Computed values

scalar-relativistic PBE0 run on an isolated pair of neutral Ca and V atoms, lowest electronic state found, relative to the separate atoms (remark: not checked against measurements) finished: V(r = 1.1 Å) = 48.38 eV, V(r = 1.2 Å) = 31.75 eV, V(r = 1.3 Å) = 20.78 eV, V(r = 1.4 Å) = 13.55 eV, V(r = 1.5 Å) = 8.748 eV, V(r = 1.6 Å) = 5.614 eV
scalar-relativistic Hartree-Fock run on isolated Ne⁰–Sb⁰ atom pair, lowest electronic state found, relative to the separate atoms (remark: not checked against measurements) finished: V(r = 0.5 Å) = 1005.9 eV, V(r = 0.6 Å) = 573.5 eV, V(r = 0.7 Å) = 350.7 eV, V(r = 0.8 Å) = 226.3 eV, V(r = 0.9 Å) = 146.7 eV, V(r = 1 Å) = 92.15 eV
scalar-relativistic r2SCAN run on an isolated pair of neutral Ti and I atoms, lowest electronic state found, relative to the separate atoms (remark: not checked against measurements) finished: V(r = 0.25 Å) = 11741.7 eV, V(r = 0.3 Å) = 7557.2 eV, V(r = 0.35 Å) = 5105.4 eV, V(r = 0.4 Å) = 3591.5 eV, V(r = 0.45 Å) = 2613.3 eV, V(r = 0.5 Å) = 1937.7 eV
scalar-relativistic PBE0 run on isolated Mg⁰–P⁰ atom pair, lowest electronic state found, relative to the separate atoms (remark: not checked against measurements) finished: V(r = 1.5 Å) = 8.771 eV, V(r = 1.6 Å) = 5.744 eV, V(r = 1.8 Å) = 1.929 eV, V(r = 2 Å) = 0.192 eV, V(r = 2.2 Å) = -0.422 eV